| Compound | Space group | System | Theory | Remark | Substitution energy E_sub [eV] |
|---|---|---|---|---|---|
| ordered Cd0.875Hg0.125Se0.875Te0.125 | P3m1, trigonal | Au substituting for Cd (Au_Cd) (site 1 of 7), 1 in 21 | SOGGA11 | doubtful: it includes the strain energy of another functional's geometry | 2.4 |